crystal  space group  functional  result
KLiZrS3  P21/m  DFT-r2SCAN  average volume per atom 23.2 Å3/atom
BaLa₂BeO₅  P2₁/c  DFT-HSE06  calculated direct band gap 5.41 eV; calculated SOC-corrected band gap 5.40 eV